Crystal & Case & Method & Remark & Result \\
\hline
β-Si3N4(0001) with 6.0 NH2 and 6.0 NH per nm² & band of the antisymmetric Si-N stretch of NH bonded to two Si (mixed with the bend of NH bonded to two Si; motion of the slab's own bonds; 9 modes per cell), 1.5 nm² cell & rev-vdW-DF2 & not checked against measurements & infrared intensity (per cell, field normal to the surface) 31 km/mol \\
α-cristobalite SiO2(101) with a single-silanol density of 4.9 nm⁻² & band of the C-C stretch of CH2 bonded to C and Si (mixed with the rock of CH3 bonded to C; C-C stretch of CH3 bonded to C; the lower in wavenumber of 2 such; one mode per cell) at the reacting site after the step O-H* + Si(nPr)(OMe)3 → O-Si(nPr)(OMe)2* + MeOH, supercell cross-section 1.6 nm² & r²SCAN+rVV10 & not checked against measurements; the product may have lower forms & infrared intensity (per cell, field normal to the surface) 0.1 km/mol \\
(2×1)-reconstructed Si(100) surface with each dimer capped by one NH2 and one H and all NH2 on the same side of the row & band of the scissor of NH2 bonded to Si (2 modes per cell) at the reacting site after the step N-H* + SiMe3(NMe2) → N-SiMe3* + HNMe2, supercell cross-section 1.2 nm² & r²SCAN+rVV10 & not checked against measurements; this method's intensities are noisy on Si and Ge, and weak ones by twofold or more; the product may have lower forms & infrared intensity (per cell, field normal to the surface) 5.6 km/mol \\
surface-hydroxylated α-Al2O3(0001) with bridge-bonded OH at an areal density of 15.3 nm⁻² & band of the O-H stretch of weakly hydrogen-bonded OH bonded to two Al (3 modes per cell) at the reacting site before the step O-H* + O-HfCl3* → (O)2HfCl2* + HCl (earlier: HfCl4 binds at O-H and loses Cl as HCl), supercell cross-section 1.4 nm² & r²SCAN+rVV10 & not checked against measurements & infrared intensity (per cell, field normal to the surface) 240 km/mol \\
W(110), with half a layer of O in threefold hollows (2×1) & band of the antisymmetric W-O stretch of O bonded to three W (the higher in wavenumber of 2 such; 8 modes per cell), supercell cross-section 1.1 nm² & PBEsol & not checked against measurements & infrared intensity (per cell, field normal to the surface) 0.9 km/mol \\
hydroxylated m-HfO2(-111) surface (OH coverage: 2.3 nm⁻² terminal, 2.3 nm⁻² bridging) & band of the bend of OH bonded to two Hf (the 2nd highest in wavenumber of 5 such; 2 modes per cell) at the reacting site after the step O-H* + HfI4 → O-HfI3* + HI, supercell cross-section 1.3 nm² & rev-vdW-DF2 & not checked against measurements; the product may have lower forms & infrared intensity (per cell, field normal to the surface) 36 km/mol \\
adsorbate-free Ru(0001) & band of the rock of CH3 bonded to C (2 modes per cell) at the reacting site before the step Et* + H* → C2H6 (earlier: C2H6 dissociates at a bond to H), supercell cross-section 1.0 nm² & PBEsol & not checked against measurements & infrared intensity (per cell, field normal to the surface) 1.1 km/mol \\
clean Si0.5Ge0.5(001)-2×1 & band of the symmetric As-H stretch of AsH2 bonded to Si (one mode per cell) at the reacting site after the step AsH3(g) → AsH2* + H* (at the two atoms of one dimer (bare Si and bare Si)), supercell cross-section 2.5 nm² & PBEsol & not checked against measurements; the product may have lower forms; rough, from few k-points & infrared intensity (per cell, summed over both in-plane directions) 18 km/mol \\
a-Ta2O5 with 4.7 surface OH sites per nm² & band of the bend of OH bonded to two Ta (the higher in wavenumber of 2 such; one mode per cell), supercell cross-section 1.3 nm² & PBEsol & not checked against measurements; one small patch, and a learned potential made the glass & infrared intensity (per cell, field normal to the surface) 6.0 km/mol \\
adsorbate-free Cu(111) & band of the in-plane vibration of H bonded to three Cu (2 modes per cell) at the reacting site after the step EtSH → SEt* + H* (EtSH dissociates at a bond to H), supercell cross-section 0.9 nm² & PBEsol & not checked against measurements; the product may have lower forms & infrared intensity (per cell, field normal to the surface) 0.2 km/mol \\
saturated AlN(10-10) with one Al–NH2 bond per topmost Al and one N–H bond per topmost N & band of the Al-N stretch of NH2 bonded to Al (mixed with the motion of the slab's own bonds; one mode per cell) at the reacting site after the step N-H* + Hf(NMe2)4 → N-Hf(NMe2)3* + HNMe2, supercell cross-section 0.9 nm² & rev-vdW-DF2 & not checked against measurements; the product may have lower forms & infrared intensity (per cell, field normal to the surface) 13 km/mol \\
clean GaN(10-10) & band of the bend of OH bonded to Ga (one mode per cell) at the reacting site after the step H2O(g) → OH* + H* (at two bonded surface atoms (bare Ga and bare N)), supercell cross-section 1.3 nm² & PBEsol & not checked against measurements; the product may have lower forms; rough, from few k-points & infrared intensity (per cell, summed over both in-plane directions) 150 km/mol \\
hydroxylated monoclinic ZrO2(-111) slab carrying 4.5 bridging OH groups per square nanometer & band of the bend of OH bonded to two Zr (the highest in wavenumber of 4 such; one mode per cell) at the reacting site after the step O-H* + MoO2Cl2 → O-MoO2Cl* + HCl, supercell cross-section 1.3 nm² & r²SCAN+rVV10 & not checked against measurements; the product may have lower forms & infrared intensity (per cell, field normal to the surface) 0.0 km/mol \\
(2×1)-reconstructed Ge(100) surface with each dimer capped by one OH and one H and all OH on the same side of the row & band of the symmetric C-H stretch of CH3 bonded to C (3 modes per cell) at the reacting site after the step O-H* + Hf(NEtMe)4 → O-Hf(NEtMe)3* + HNEtMe, supercell cross-section 1.3 nm² & PBEsol & not checked against measurements; the product may have lower forms & infrared intensity (per cell, field normal to the surface) 5.0 km/mol \\